[r²SCAN+rVV10] free-standing (011) slab of polar orthorhombic (Pca21) HfO2 with 6 cation layers, polar axis c, 1×2 cell, with 1 × (O²⁻ added on the positive face and O²⁻ taken off on the negative face) per 74 Å² cell (remark: not checked against measurements): σ_surf along the 5.22 Å cell vector (tension-positive convention) = -0.51 N/m, τ_⊥ (surface stress normal to the 5.22 Å cell edge, tension positive) = 6.51 N/m, magnitude of the surface shear stress along the 5.22 Å cell edge = 0.27 N/m